LDA run on Zr4SeS (P-6m2, #187) (remark: doubtful: the average over energy may be far from the value at the Fermi level itself, and can even change the other way) finished: average DOS within approximately ±0.2 eV of the Fermi level = 0.552 states/eV per atom
r2SCAN run on barium aluminum niobium oxide (Ba2AlNbO6) (Fm-3m, #225), under uniaxial strain of -2.4% in the [111] direction finished: lowest Γ-point phonon frequency excluding acoustic modes (imaginary reported as negative) = 138.6 1/cm, average high-frequency dielectric constant = 4.542, long-wavelength refractive index n_∞ averaged over polarisation directions = 2.131, linear birefringence (e-ray index minus o-ray index) = -0.010
r2SCAN run on indium niobium oxide (InNbO4) (Pnc2, #30) finished: static dielectric constant κ = 19.2
r2SCAN+D3(BJ) run on In3GaSe3S (Cm, #8), under uniaxial strain of +0.5% in the [001] direction finished: unit cell dimension a = 16.71 Å, lattice parameter b = 3.906 Å, c lattice constant = 6.822 Å, mass density = 5.139 g/cm^3, ⟨d_NN⟩ = 2.530 Å, minimum first-shell distance around Se = 2.458 Å